First-principles data

Experimentally, CrF3 (R-3c) has a formation enthalpy of -1173 kJ/mol (298 K). When CrF3 [R-3c, no. 167] is calculated with revPBE, the formation energy from the elements is -2.56 eV atom⁻¹.